Cl-covered Ge(001)-2×1, reaction Si (second layer) + Ge (top layer) → Si (top layer) + Ge (second layer) (direct exchange between the top two layers; the two bonded atoms swap places directly, with no adatom or vacancy to help), 2.56 nm² cell by rev-vdW-DF2//r2SCAN+rVV10 (remark: not checked against measurements) -> energy of reaction -0.36 eV